formula	symmetry	case	theory	remark	result
amorphous Ga-Zn-O with Ga:Zn = 1:1	-	O atom (neighbours Ga at 1.99 Å (which has 5 O), Zn at 2.00 Å (6 O), Zn at 2.04 Å (4 O), Ga at 2.05 Å (5 O)), pristine, quenched model 4, 1 eV broadening, energies calibrated against the measured ZnO peak	r2SCAN with a full core hole	such values missed their lab check; a learned potential made the glass	O K-edge absorption onset at a cross section of 0.25 Mb 532.10 eV; O K-edge XAS centroid (528–548 eV) 538.91 eV; oxygen K-edge absorption peak energy (1st of 2 peaks) 533.7 eV; O K-edge NEXAFS peak energy (2nd peak out of 2) 539.9 eV
magnesium aluminium oxide spinel	Fd-3m	point defect Mn$_\text{i}$	r2SCAN with HSE06 band edges	a lower state may be missing; an unsure finite-size correction; such peaks were too low in GaN	emission maximum assuming radiative electron capture by a center of charge +3 3.07 eV
intermediate of the gas-phase ligand exchange Pt(acac)2 + SiCl4 → Pt(acac)Cl + SiCl3OC(CH3)(CHC(CH3)(O))	-	singlet, with both the old and the new bonds; acac: acetylacetonate	ωB97M-V//ωB97X-D3(BJ)	not checked against measurements	enthalpy change from the free reactants at 298 K 30.0 kJ mol⁻¹
Pd at the coincidence interface of Rh(111) with Al-terminated α-Al2O3(0001)	-	one solute atom per 0.75 nm², matched at 3:1 surface cells, rotated by 30°, Al2O3 strained by -2.2% and -2.2%	DFT (r2SCAN)	not checked against measurements; an idealized interface, with no sites tried inside the Al2O3; the cell's two interfaces act on each other across the thin layer; the host has moments that may be an artifact	min E$_{seg}$ vs. substitutional solute in bulk Rh (E$_{seg}$ < 0: segregation favored) -0.19 eV
ZrB$_{2}$ (zirconium boride)	P6/mmm	F bound to the Zr vacancy, F coordination: 1 B, incl. E$_{f}$(V_Zr) vs. elemental Zr, F source: HF, H$_{2}$ released	PBEsol on rescaled r2SCAN geometries	not checked against measurements	energy of solution ΔE$_{sol}$ (ZPE not included) 8.10 eV; impurity solution energy after r2SCAN zero-point correction 8.05 eV
amorphous In-Ga-O with In:Ga = 3:1	-	In atom (bonded to 5 O; 3.89 Å from the defect) at interstitial H (charge -1; as a hydroxyl; nearest metals Ga at 2.3 Å, In at 2.4 Å, Ga at 2.6 Å, In at 2.6 Å and In at 3.4 Å)	DFT (r2SCAN)	not checked against measurements; a learned potential made the glass; it may ionize in a larger cell; metals trap two of the electrons, and in HSE06 such forms are almost never as stable as charge +1; without the cell's charged background, about 0.2 eV higher per unit of positive charge; with the core hole its sign may differ	initial-state In 1s core-level binding energy shift relative to the In average in the defect-free film 0.24 eV; initial-state In 1s core-level binding energy shift relative to the same atom in the defect-free structure -0.12 eV
zircon (ZrSiO$_{4}$)	-	point defect P$_\text{Si}$, spin-polarized, total moment 1 μB at charge state 0 and 0 μB at charge state -1, not the lowest-energy structure but a metastable one at charge state 0	HSE06 + one-dimensional multiphonon theory	one charge is never the lowest (negative U); it has rearranged away from the named sites; one vibration describes it poorly; near or past the s-wave limit, so it only shows fast capture; such values missed their lab check badly, and real capture can be far faster	electron-capture cross section of the 0 charge state at room temperature, direct multiphonon process 1.5e-13 cm²; electron-capture cross section of the 0 charge state at 150 K, direct multiphonon process 1.9e-13 cm²; electron-capture cross section of the 0 charge state at 450 K, direct multiphonon process 1.5e-13 cm²; electron capture coefficient C$_{n}$ at room temperature by direct multiphonon capture, initial charge state 0 8.5e-07 cm³/s; thermal activation energy of σ$_{n}$ near 300 K, electron capture at q = 0 0.00 eV
single magnesium adatom at a close-packed step of Cu(100)	-	-	transition-state theory on RPBE with r2SCAN+rVV10's prefactor	the same calculation in r2SCAN+rVV10 missed its lab check on barriers	per-path rate constant for hopping along the foot of the step at 25 °C 3e+09 s⁻¹; per-path rate constant for hopping along the foot of the step at 100 °C 1.3e+10 s⁻¹; per-path rate constant for hopping along the foot of the step at 250 °C 6.4e+10 s⁻¹; per-path rate constant for hopping along the foot of the step at 400 °C 1.6e+11 s⁻¹